Calculated properties

When the (01-15) facet of Cu4Rh (space group R-3m, rhombohedral) is calculated with r2SCAN, the γ_surf is 1.64 J/m². We ran r2SCAN on the (2 0 -1) facet of As4Sr3Zn2 (space group C2/m, monoclinic) and found that its γ_surf is 0.61 J/m². We ran r2SCAN on the (0 0 1) facet of Re2V13 (space group P-1, triclinic) and found that its γ_surf is 2.91 J/m². We ran r2SCAN on the (1 0 0) facet of BaCu2S2 (space group I41/amd, tetragonal) and found that its γ_surf is 0.37 J/m². When Fe2O3 (haematite, R-3c) is measured, the mean surface energy is 1.357 J/m² (surface free energy in vacuo). We ran r²SCAN+U on the (11-20) surface of alpha-Fe2O3 (space group R-3c) and found that its γ_surf is 1.51 J/m². We ran r²SCAN+rVV10 on the (11-1) surface of RuAsTe (space group P21/c) and found that its γ_surf is 1.45 J/m². We ran r²SCAN+U on the (10-12) surface of Mg2VO3 (space group P-3m1) and found that its γ_surf is 1.19 J/m². We ran r2SCAN on the (10-10) facet of La2O9Si3 (space group P63/m, hexagonal) and found that its γ_surf is 0.90 J/m². When the (1 1 0) facet of Mo4Si3V (space group I4/mcm, tetragonal) is calculated with r2SCAN, the γ_surf is 2.40 J/m². We ran r2SCAN on the (21-30) surface of HfZr7 (space group P-6m2) and found that its γ_surf is 1.84 J/m². We ran r²SCAN+rVV10 on the (1 0 1) facet of GaNdO4Sr (space group I4mm, tetragonal) (remark: may be polar) and found that its γ_surf is 1.53 J/m². We ran r²SCAN+rVV10 on the (11-20) facet of Ga2STe (space group P3m1, trigonal) (remark: perhaps lowered by a distortion) and found that its γ_surf is 0.31 J/m². We ran r2SCAN on the (0001) facet of Ta6Zn7 (space group R-3m, rhombohedral) and found that its γ_surf is 2.25 J/m². We ran r2SCAN on the (103) surface of FeCoB (space group Fmmm) and found that its γ_surf is 2.82 J/m². We ran r2SCAN on the (1 2 1) facet of MoO3Y (space group Pnma, orthorhombic) and found that its γ_surf is 1.57 J/m². When the (1 0 0) facet of Al4LaY (space group F-43m, cubic) is calculated with r2SCAN, the γ_surf is 1.33 J/m². When the (1 1 1) facet of Heusler Co2SiTi is calculated with r2SCAN, the γ_surf is 2.75 J/m². We ran r2SCAN on the (2 2 1) facet of alpha-PbO2-type calcium chloride and found that its γ_surf is 0.32 J/m². When the (11-21) facet of Al3Ge2IrSc3 (space group P-62m, hexagonal) is calculated with r2SCAN, the γ_surf is 1.55 J/m². When the (10-12) facet of CaIr2O6 (space group P-31m, trigonal) is calculated with r2SCAN (remark: perhaps lowered by a distortion), the γ_surf is 0.91 J/m². When the (2 1 1) facet of Al2CTa3 (space group P4132, cubic) is calculated with r2SCAN, the γ_surf is 2.69 J/m². When the (101) surface of Cd11In (space group Amm2) is calculated with r2SCAN, the γ_surf is 0.50 J/m². We ran r2SCAN on the (3 3 1) facet of Ni7Pt (space group Fm-3m, cubic) and found that its γ_surf is 2.29 J/m². When the (0 0 1) facet of Ni7PtSi8 (space group P-1, triclinic) (spin-restricted) is calculated with r2SCAN, the γ_surf is 1.89 J/m².